AlGaP2 (P-4m2), P-4m2 order with 67% unlike pairs
functional: PBE0
remark: doubtful: it includes the strain energy of another functional's geometry
ΔE relative to the P-4m2 ordered structure (22% unlike pairs): 1.540 meV atom⁻¹